Computed values

* SiO2 on (001) silicon (model 2), Si atom (bonded to 1 O at 1.65 Å and 3 Si at 2.32 to 2.41 Å; 4.0 Å from the defect's centre; 2.7 Å into the Si from the interface) at a regular Si-Si bond with added H (charge -1; 1.6 Å into the Si from the interface) in a stack: PBEsol ΔSCF on HSE06 geometries (remark: atoms' shifts narrowly missed their lab check; one small model of the interface; the frozen core made Si's shifts 12% too large in test molecules) Si 2p core-level binding-energy shift ΔEB from the average peak position inside the pristine silicon 0.35 eV, silicon 2p chemical shift excluding final-state screening, referred to the average photoemission line inside the Si without the defect 0.09 eV, final-state shift ΔEFS(Si 2p) from the mean line inside defect-free Si 0.26 eV
* additional O atom in a-Ta50Si20N30, in one simulation cell, at the highest saddle point of the most favorable long-range diffusion path, 1.96, 1.96 and 1.97 Å from neighboring Ta atoms, excluding zero-point energy: RPBE on rescaled r2SCAN geometries (remark: not checked against measurements; for H in metallic glasses such barriers are mostly above the measured ones; a learned potential made the glass) activation energy Qp for permeation from gaseous triplet O2 on a per-atom basis -0.64 eV